Simulation summary

r2SCAN+rVV10 predicts that rhombohedral B8Ba4O24SiTi3 (space group R-3c, rhombohedral) has an elastic shear modulus of 42 GPa and a Young's modulus of elasticity of 113 GPa. r2SCAN+U+rVV10 predicts that Ni2SnO5 (space group P2/m) has a volume of 11 Å3/atom. DFT-r2SCAN predicts that hexagonal AsFe3 (space group P6_3/mmc, hexagonal) has a K0 of 143 GPa. r2SCAN+rVV10 predicts that FeCrTe5 (space group Pnnm) has a ρ of 6.76 g/cm3, an E_hull (compound itself excluded from the hull) of 31 meV/atom, a cohesive energy of 3.20 eV/atom and a D(EF) of 0.33 per eV per atom.